{"formula": "MnFeCo2", "sg": "P4/mmm", "xc": "DFT-PBEsol", "current weighted mean free path at 300 K [nm]": 19, "currents spin polarisation towards the majority [%]": 45}